First-principles data

DFT-LDA gives rutile-structured TiO$_2$ ((111) film strained 25% of the way to the lattice of RhO2, space group Cmmm, the ideal rutile cell's axes a ≤ b, single domain at 0 K and fixed strain) (remark: the same calculation in r2SCAN+rVV10 missed its lab check; undoped rutile TiO2 comes out much too soft) a lowest principal static dielectric constant of 139, an intermediate principal value of the static permittivity tensor of 268 and a largest principal zero-frequency dielectric constant of 334.
scalar-relativistic r2SCAN gives a single gas-phase pair of neutral Na and Cu atoms (lowest-energy electronic solution found, vs. two non-interacting atoms) (remark: not checked against measurements) an interaction energy at a separation of 1.6 Å of 2.377 eV, an interaction energy at a separation of 1.8 Å of 0.204 eV, an interaction energy at a separation of 2 Å of -0.880 eV and an interaction energy at a separation of 2.2 Å of -1.401 eV.
CCSD(T)//ωB97X-D3(BJ) predicts that the gas-phase dissociative ionization e⁻ + Mo(O)H2 → MoH2⁺ (rearranged) + O + 2 e⁻ (remark: not checked against measurements; a large triples correction) has a thermochemical threshold at 0 K of 13.58 eV.
DD-r2SCAN gives a substitutional Cl atom in diamond (C) (ground-state structure at each charge state q) (remark: the spin is unsure) a relaxation volume in charge state 0 of 12.0 Å^3, a (dE_f/dε_∥)_min over orientations, (001) biaxial strain, tension positive, q = 0 of -677 meV/%, a (dE_f/dε_∥)_max over orientations, (001) biaxial strain, tension positive, q = 0 of -600 meV/%, a rate of change of the formation energy with uniaxial-stress tensile strain along [110], q = 0, lowest value over orientations of -409 meV/% and a strain derivative of the defect formation energy for uniaxial stress along [110] (tensile strain positive), charge state 0, maximum over defect orientations of -261 meV/%.
transition-state theory on r2SCAN+rVV10 gives the reaction [C4H7O]* + Ru(chd)(CO)3 → [C4H7O]Ru(chd)(CO)2* + CO (Ru(chd)(CO)3 = tricarbonyl(1,3-cyclohexadiene)ruthenium) at a full inhibitor layer of butanal (bound by butanal → C4H7O* + ½ H2; 3.8 per nm²), less one molecule per cell, on Ru(0001) (clean surface) (lateral cell area 1.57 nm², under 10 Pa of gas) (remark: not checked against measurements; a spectator ligand has slipped on or left its metal; from a constrained structure, not a true saddle; the top may be a constrained point on the way into the layer; with estimated vibrations) a log10 of the net rate per site in s⁻¹ at 150 °C, ignoring competing reactions of -2.5, a log10 of the net rate per site in s⁻¹ at 250 °C, ignoring competing reactions of -2.5 and a log10 of the net rate per site in s⁻¹ at 350 °C, ignoring competing reactions of -2.4.
rev-vdW-DF2 predicts that the reaction CH$_2$N(C)CHC* → CH$_2$NC* + CHC* on Ni-terminated δ-Ni$_2$Si(100) (axes b < a < c) (remark: not checked against measurements) has a reaction energy E$_{rxn}$, non-interacting separate adsorbates of -0.50 eV.
HSE06-D3(BJ)//r2SCAN+rVV10 predicts that the reaction GeH4(g) + Cl* → H* + GeH3Cl(g) (exchange with a surface group; the two bonds swap partners) at a surface Ge atom next to Ge on Cl-covered Si(001)-2×1 (2.36 nm² cell) (remark: not checked against measurements) has an E$_{ads}$ before reaction (negative = bound) of -0.19 eV, a reaction energy from separated reactants to separated products of 0.03 eV, an energy of the adsorbed products relative to the separated reactants, before desorption of -0.02 eV and a desorption energy of the gaseous product of 0.05 eV.
ωB97M-V/C-PCM//B3LYP-D4 gives the aqueous cleavage of the Si-Si bond of SiH(OH)-SiH2 in the ring SiH(OH)(SiH2)3 (a cluster model of amorphous silicon) by HF2⁻ (3 additional explicit water molecules, 1 M etchant, associative mechanism) (remark: this method missed its lab check) a ΔG$_{RC}$ relative to isolated reactants (T = 25 °C) of 22.5 kJ mol⁻¹, a ΔG of TS1 for Si-F bond formation at 25 °C with respect to the separate reactants of 46.6 kJ mol⁻¹, a Gibbs free energy of the first intermediate (adduct) relative to the separated reactants at 25 °C of 23.6 kJ mol⁻¹, a ΔG(TS2, Si–Si cleavage) vs. separated reactants at 25 °C of 24.7 kJ mol⁻¹, a Gibbs energy of the 2nd intermediate with respect to the infinitely separated reactants at 25 °C (bond ruptured, new group attached to the centre) of -7.6 kJ mol⁻¹ and a ΔG‡ of TS3 (step with 2 H transfers) with respect to the separated reactants at 25 °C of 4.3 kJ mol⁻¹.
r²SCAN predicts that an In atom (bonded to 5 O; to 6 O without the defect; 2.34 Å from the defect) at an O vacancy holding one H (charge +1; as H on metal; the missing O was bonded to 2 In and 2 Zn; nearest metals Zn at 1.8 Å, Zn at 2.0 Å, In at 2.3 Å, In at 2.6 Å and Ga at 3.4 Å) in amorphous In-Ga-Zn oxide (In:Ga:Zn = 2:1:1) (remark: not checked against measurements; a learned potential made the glass; without the cell's charged background, about 0.2 eV higher per unit of positive charge; with the core hole its sign may differ) has an initial-state In 1s core-level shift (CLS) from the mean In binding energy in the defect-free film of 0.43 eV and an initial-state In 1s core-level shift (CLS) from the same atom's binding energy in the pristine structure of 0.52 eV.
r²SCAN gives a pair of substitutional aluminum (replacing molybdenum) and interstitial oxygen atoms in cubic Mo (Im$\bar{3}$m) (108-site cell, 1.77 Å separation, no common host neighbours, O with 5 Mo neighbours) (remark: not checked against measurements; the interaction reaches far, so further shells and periodic images may matter) an E$_b$ (positive if bound) of 1.092 eV.
PBE0-D3(BJ) predicts that the gas-phase reaction Nb((CH3)3CN)(N(CH3)2)3 → Nb(CH3C(CH3)N)(N(CH3)2)3 + CH3 (remark: not checked against measurements) has a molar enthalpy of reaction at 298 K of 264.0 kJ mol⁻¹ and a reaction entropy ΔS at T = 298 K and p = 1 bar of 183 J/(mol K).
HSE gives O on N's site in a stack of monoclinic ZrO2(010) between TiN(001) electrodes with 5.5 more O per nm² (4.3 Å inside the electrode from interface 1, at a site bonded to 6 Ti, 9.2×10¹³ per cm²) (remark: one site in one model) a Bader effective charge of the O atom (negative = electrons gained) of -1.49 e.
harmonic transition-state theory on RPBE//rev-vdW-DF2 gives SiHCl* → SiCl* + H* on the Si-terminated Mo$_3$Si(110) surface a log10 of the forward rate constant in s⁻¹ at 200 °C of 10.3, a log10 of the forward rate constant in s⁻¹ at 300 °C of 10.8 and a log10 of the forward rate constant in s⁻¹ at 400 °C of 11.2.
GGA-PBEsol gives the band of the symmetric C-H stretch of CH3 bonded to Si (2 modes per cell) at the reacting site before the step O-H* + O-SiMe2(NMe2)* → (O)2SiMe2* + HNMe2 (earlier: SiMe2(NMe2)2 binds at O-H and loses NMe2 as HNMe2) on amorphous SiO$_2$ slab bearing 4.1 OH per square nanometer of surface (1.5 nm² surface cell) (remark: one small patch, and a learned potential made the glass) a mean bond distance of the stretching bonds of 1.104 Å.
ωB97X-D3(BJ) gives the gas-phase ligand exchange Cu(iPr-amd) + BH3 → CuH + BH2N(C(CH3)(NCH(CH3)2))(CH(CH3)2) (iPr-amd: N,N'-diisopropylacetamidinate) a ΔS of reaction at 1 bar and 298 K of -4.6 J/(mol K) and a ΔZPVE from reactants to products of 4.6 kJ mol⁻¹.
HSE06 ΔSCF predicts that an N atom (bonded to 1 H at 1.01 Å and 2 Si at 1.70 to 1.74 Å; 5.1 Å from the defect's centre; 2.9 Å into the amorphous Si3N4 from the interface) at an N vacancy (charge -3; 5.8 Å into the amorphous Si3N4 from the interface) in a stack of SiO$_2$ over Si$_3$N$_4$ (remark: atoms' shifts narrowly missed their lab check; one small model of the interface; atoms move off their sites) has a N 1s chemical shift from the average binding energy in the bulk-like region of the amorphous Si$_3$N$_4$ in the absence of the defect of -0.27 eV.
scalar-relativistic ωB97M-V predicts that a pair of neutral Be atoms in vacuum (lowest-energy electronic solution found, head-on encounter, energy as E$_{CM}$) (remark: not checked against measurements) has a turning-point distance for a collision energy of 1 eV of 1.818 Å, a turning-point distance for a collision energy of 3 eV of 1.479 Å, a turning-point distance for a collision energy of 10 eV of 1.069 Å, a turning-point distance for a collision energy of 30 eV of 0.695 Å, a turning-point distance for a collision energy of 100 eV of 0.4299 Å and a turning-point distance for a collision energy of 300 eV of 0.2626 Å.
LAK on r2SCAN geometries predicts that P-doped Ge (Fd-3m, 6.8×10²⁰ cm⁻³, 1.56 at.% substitutional P) (periodic charge-neutral doping, pristine r2SCAN lattice constants, SOC not included, using the L-valley conduction band edge) (remark: the same calculation in HSE06 missed its lab check) has a BM shift (undoped host, RBA, same electron density n) of 0.370 eV, an optical effective mass of the undoped host in the rigid-band approximation at the same electron concentration of 0.180 mₑ and an unscreened plasmon energy of the undoped host at matched electron density in the rigid-band approximation (RBA) of 2.29 eV.
r2SCAN-D4//PBE0-D3(BJ) gives the gas-phase reaction [Lu(NEtMe)3]2 → 2 Lu(NEtMe)3 (remark: not checked against measurements) a dissociation enthalpy at 298 K of 244.1 kJ mol⁻¹.
ωB97M-V/SMD//B3LYP-D4 with 12 explicit outer waters predicts that aqueous-phase [Cr(C$_6$H$_5$N$_3$)(OH)(H$_2$O)$_4$]2+ (octahedral, quartet, ligand bound by 1 ring N, protonated at ring N; ligand, in any protonation state: benzotriazole) has a sum of IAO charges on the outer-shell water molecules of 0.52 e.
r²SCAN predicts that regular O atom near the a-HfO$_2$/a-In$_3$GaZn$_2$O$_8$ interface (6.6 Å into the amorphous In3GaZn2O8 from interface 2, total charge +1, reaction: O-H → H on another O, sought towards the channel's middle) (remark: one path at one site in one model; may include a change elsewhere in the stack; not checked against measurements) has a forward barrier height of 1.48 eV, an E$_a$,rev of 1.48 eV and a ΔE$_{rxn}$ of 0.00 eV.
rev-vdW-DF2 predicts that cyclo[CH(O)CH$_2$CHCHCHCH$_2$CH$_2$CH]_ad + O_ad → cyclo[CH(O)CH$_2$CHCHCHCHCH$_2$CH]_ad + OH_ad on the (111) surface of Cu (remark: this method missed its lab check) has an activation energy E$_a$ (reference: reactants adsorbed separately) of 0.55 eV.
r2SCAN+rVV10//rev-vdW-DF2 gives NO adlayer on Al-terminated RuAl(100) (supercell area of 1.07 nm²) (remark: not checked against measurements; the surface itself rearranges; at best metastable in rev-vdW-DF2) an average E$_{ads}$ at 10.2 adsorbates/nm², negative for exothermic adsorption of -2.73 eV and an average E$_{ads}$ at 11.2 adsorbates/nm², negative for exothermic adsorption of -2.53 eV.
r²SCAN gives cubic CoSi$_2$ (Fm$\bar{3}$m) (fluorite phase, compressive loading parallel to [100], uniaxial stress condition) (remark: past the first instability in r2SCAN) a minimum Si–Si distance at maximum stress among atoms that are neighbors in the unstrained crystal of 1.86 Å, a longest Si–Si bond length at peak stress (bonds as defined in the unstrained crystal) of 3.04 Å, a smallest cobalt–silicon separation at maximum stress between atoms that were neighbours at zero strain of 2.34 Å and a d$_{max}$(Co–Si) at peak stress over pairs that are neighbors at zero strain of 2.34 Å.
r2SCAN+rVV10 gives a 5-layer stack of H-MoTe2 in AbA BcB AbA BcB AbA stacking (sites lettered from the bottom, anions in capitals) (remark: not checked against measurements) an interlayer binding energy E$_b$ per interface of 21.64 meV/Å^2, an out-of-plane potential difference (top minus bottom, in vacuum) of 0.0 mV and a 2D sheet polarization normal to the plane (positive toward the top) of 0.000 pC/m.
r2SCAN+rVV10 on rescaled r2SCAN geometries predicts that fluorine trapped by the ruthenium vacancy in tetragonal Ru$_2$Al$_3$ (I4/mmm) (remark: not checked against measurements) has a log10 of the vacancy-to-host-atom ratio at which half of the fluorine is trapped at 100 °C of -43.0, a log10 of the vacancy-to-host-atom ratio at which half of the fluorine is trapped at 400 °C of -23.9 and a log10 of the vacancy-to-host-atom ratio at which half of the fluorine is trapped at 800 °C of -15.0.
r²SCAN predicts that an O atom (bonded to 3 In and 1 Ga; 3.41 Å from the defect) at interstitial H (charge -1; as H on metal; nearest metals In at 1.8 Å, In at 2.0 Å, In at 2.4 Å, In at 3.2 Å and In at 3.6 Å) in amorphous In-Ga-Zn oxide (In:Ga:Zn = 4:1:1) (remark: not checked against measurements; a learned potential made the glass; the structure isn't a minimum in HSE06; usually not the lowest form at this charge; includes a lasting rearrangement of the glass; without the cell's charged background, about 0.2 eV higher per unit of positive charge; with the core hole its sign may differ) has an initial-state O 1s core-level shift (CLS) from the mean O binding energy in the defect-free film of 0.04 eV and an initial-state O 1s core-level shift (CLS) from the same atom's binding energy in the pristine structure of -0.13 eV.
r2SCAN+rVV10 predicts that Li/Si co-substituted wurtzite GaN with cation-site fractions of 4.17% Li and 8.33% Si (σ = 0, single SQS configuration, Ga$_{42}$Si$_4$Li$_2$N$_{48}$) (remark: not checked against measurements) has a v$_L$ along c at constant D of 8.32 km s⁻¹.
r2SCAN+rVV10//rev-vdW-DF2 predicts that the reaction TaH2(Cp)* → TaH2* + (Cp)* on Si-terminated TaSi2(10-12) (remark: the same calculation in rev-vdW-DF2 missed its lab check; the surface itself rearranges; the path may rise further; the barrier may be far too high, as the path may not begin at the reactant's lowest pose; only an estimate, as no saddle converged) has an activation barrier relative to the adsorbed reactant of 2.86 eV.
r2SCAN + a Boltzmann size-effect model predicts that NiAs-type PtBi (P6$_3$/mmc) ((10$\bar{1}$0) surface orientation, in-plane transport direction orthogonal to [$\bar{1}$2$\bar{1}$0], no grain boundaries, purely diffuse surface scattering) (remark: not checked against measurements; its bulk resistivity comes from a calculation that missed its lab check) has a film resistivity ρ at t = 5 nm, T = 295 K of 27.3 μΩ cm, a film resistivity ρ at t = 10 nm, T = 295 K of 21.4 μΩ cm and a film resistivity ρ at t = 20 nm, T = 295 K of 17.8 μΩ cm.
LAK on r2SCAN geometries gives an O atom (bonded to 4 In; 3.73 Å from the defect) at interstitial H (charge -1; as H on metal; nearest metals In at 1.9 Å, In at 2.0 Å, In at 2.9 Å, In at 3.1 Å and In at 3.1 Å) in amorphous In2O3 (remark: such values missed their lab check; a learned potential made the glass; usually not the lowest form at this charge) a ¹⁷O C_Q of -1.72 MHz.
DD-PBE0 on r2SCAN geometries gives an extra Cu atom in amorphous CaMgSi2O6 (Fermi level at mid-gap) (remark: not checked against measurements; a learned potential made the glass) a most stable charge state of 1 e.